Calculated properties

α-quartz germanium dioxide, Ru in an interstitial position; r2SCAN; Q<sub>Bader</sub>(Ru), q = +5 2.14 e; Q<sub>Bader</sub>(Ru), q = +2 1.16 e; Q<sub>Bader</sub>(Ru), q = +1 0.90 e; Q<sub>Bader</sub>(Ru), q = 0 0.58 e